Q: What does DFT (PBEsol) give for TeN2 [P63/mmc] (lattice fixed to that of WN2)?
A: The average nearest-neighbor distance is 1.551 angstrom and the avg. NN distance at the Te site (6 neighbors) is 2.126 angstrom.

Q: What does r2SCAN meta-GGA give for Cd2AsBr [P-6m2] (lattice fixed to that of Cd2AsI)?
A: The average nearest-neighbor distance is 2.927 angstrom and the avg. NN distance at the Br site (6 neighbors) is 3.245 angstrom.

Q: What does DFT (PBEsol) give for AuTe2I [Pmma] (under biaxial strain of -3% in the (001) plane, other dimensions fixed)?
A: The average nearest-neighbor distance is 2.807 angstrom, the shortest I–neighbor distance in the first coordination shell is 3.205 angstrom and the distance from iodine to the furthest atom in its first coordination sphere is 3.957 angstrom.

Task: estimate the DFT (PBEsol) result for an atomically thin sheet of ordered HfTe1.5S1.5 (in-plane ε_xx = ε_yy = +2%).
Answer: average nearest-neighbor distance 2.539 angstrom, thickness t measured between outermost atomic centres 6.360 angstrom, shortest S–neighbor distance in the first coordination shell 2.092 angstrom and distance from sulfur to the furthest atom in its first coordination sphere 2.562 angstrom

Task: estimate the DFT (PBEsol) result for Sn4Se3Te [R-3m] (on the lattice of Pb4Se3Te).
Answer: average nearest-neighbor distance 3.076 angstrom and avg. NN distance at the Sn site (6 neighbors) 3.094 angstrom

Task: estimate the DFT (PBE) result for an atomically thin sheet of As2S3 (lattice fixed to that of As2Se3).
Answer: average nearest-neighbor distance 2.364 angstrom, thickness t measured between outermost atomic centres 5.004 angstrom and average first-shell bond length around the S site 2.483 angstrom

Task: estimate the DFT (PBE) result for PdCo2NiO4 [P2/m] (under biaxial strain of -2.25% in the (100) plane, other dimensions fixed).
Answer: average nearest-neighbor distance 1.854 angstrom, shortest O–neighbor distance in the first coordination shell 1.825 angstrom and distance from oxygen to the furthest atom in its first coordination sphere 1.932 angstrom

Q: What does DFT (PBEsol) give for a sheet of NbSe2 (on the lattice of MoSe2)?
A: The average nearest-neighbor distance is 2.562 angstrom, the thickness t measured between outermost atomic centres is 3.466 angstrom and the avg. NN distance at the Nb site (6 neighbors) is 2.562 angstrom.

Q: What does r2SCAN meta-GGA give for CaHgBiF [P4/nmm] (lattice fixed to that of CaCdBiF)?
A: The average nearest-neighbor distance is 2.722 angstrom and the avg. NN distance at the Hg site (8 neighbors) is 3.048 angstrom.

Task: estimate the DFT (PBEsol) result for IrCo [R-3m] (+1% biaxial strain in the (0001) plane, other dimensions held).
Answer: average nearest-neighbor distance 2.577 angstrom, shortest Ir–neighbor distance in the first coordination shell 2.577 angstrom and distance from iridium to the furthest atom in its first coordination sphere 2.661 angstrom

Q: What does DFT (PBEsol) give for KScHf2O6 [I-42m] (on the lattice of KScTi2O6)?
A: The average nearest-neighbor distance is 2.041 angstrom and the avg. NN distance at the Hf site (6 neighbors) is 1.982 angstrom.

Task: estimate the DFT (PBE) result for Mg3Cd2Zn3O8 [P3m1] (+3% strain along the [1-100] axis, no transverse cell relaxation).
Answer: average nearest-neighbor distance 2.028 angstrom, shortest O–neighbor distance in the first coordination shell 1.996 angstrom and distance from oxygen to the furthest atom in its first coordination sphere 2.258 angstrom